DFT results

crystal  system  functional  remark  result
La2Si2O7 in non-crystalline form  one H2O molecule  PBE0-D3(BJ) on r²SCAN+rVV10 geometries  not checked against measurements; a learned potential made the glass; for the intact gas, which may also react with the glass; in some cells what the saddle joins is unconfirmed, or the barrier is only a lower bound for its path, or a lower path may be missing  activation energy for permeation, from the gas phase to the top of the easiest path through the glass (median of 5 cells) 0.79 eV
sinoite (disilicon dinitride oxide)  Al_Si–Al_Si complex, global-minimum configuration found for each charge state  hybrid DFT (HSE06)  not checked against measurements  (−1/0) charge transition level above the VBM 0.71 eV; d(ET − EV)/dp, 0/-1 level 10 meV/GPa; d(EC − ET)/dp, 0/-1 level 48 meV/GPa